Simulation summary

| Crystal | Space group | Case | Functional | Remark | Result | lab value |
|---|---|---|---|---|---|---|
| CuPt-ordered InGaP2 | - | (10-10) plane strained biaxially by +2% | BEEF-vdW | - | volume 24.5 Å³/atom | - |
| InAl4P5 | Imm2 | +2.25% shear strain between [100] and [001] | MACE-MPA-0 (machine-learned potential) | - | energy relative to the unstrained cell 1.970 meV/atom; shear stress 1.286 GPa | - |
| trigonal CdZn5Se2Te4 | P3m1, #156 | - | DFT-PBEsol | - | elastic Debye temperature 219.6 K | - |
| orthorhombic ScGa2AlN4 | Cmmm, #65 | (010) plane strained biaxially by +1% | evGW0@r2SCAN | - | calculated smallest direct gap 1.548 eV | - |
| tetragonal Rb2PoCl6 | I4/m, #87 | - | hybrid DFT (HSE06) | - | calculated smallest direct gap 4.504 eV | - |
| MgAsSe2Br | C2/m | - | DFT (r2SCAN) | - | electron effective mass 0.34 m_e | - |
| monoclinic Cs2HgPo2 | C2/m, #12 | uniaxial strain ∥ [001]: +1.5% | DFT-PBEsol | - | volume 51.4 Å³/atom | - |
| rhombohedral CaPdP2O6 | R3, #146 | - | DFT (r2SCAN) | - | lowest optical phonon at the zone centre (negative if imaginary) 76.92 cm⁻¹; mean electronic relative permittivity 3.051; long-wavelength refractive index (mean over directions) 1.747 | - |
| hexagonal MoVS2Se2 | P-6m2, #187 | - | rVV10 | - | lattice constant a 3.290 Å; lattice constant c 12.51 Å; density 5.224 g/cm³; mean distance to the nearest neighbour 2.479 Å | - |
| HgGeS | P3m1 | -2.4% biaxial strain in the (0001) plane | rVV10 | - | volume 25.9 Å³/atom | - |
| zinc-blende GaAs | F-43m, #216 | - | hybrid DFT (HSE06) | - | calculated smallest direct gap 1.427 eV | band gap = 1.43 eV (bulk) |
| Tl2ZrCl4IBr | Cm | - | WC | doubtful: it includes the strain energy of another functional's geometry | formation energy -1.39 eV/atom | - |
| hexagonal Hf5AlC2 | P-6m2, #187 | - | DFT-PBEsol | - | density of states within about 0.2 eV of the Fermi level 0.382 states/eV per atom; shear modulus (Hill average) 95.22 GPa; Young's modulus (Hill average) 233.6 GPa; elastic constant C11 282.1 GPa; elastic constant C12 90.03 GPa; elastic constant C13 68.38 GPa | - |
| trigonal SnSi2 | P3m1, #156 | (0001) plane strained biaxially by +1.2% | DFT (r2SCAN) | - | volume 25.2 Å³/atom | - |
| orthorhombic PtRhCu2 | Cmmm, #65 | - | PET-OMat-S (machine-learned potential) | - | formation energy 0.02 eV/atom | - |
| monoclinic ZrMo2Se8 | C2/m, #12 | - | r2SCAN+D3(BJ) | - | lowest optical phonon at the zone centre (negative if imaginary) -78.81 cm⁻¹ | - |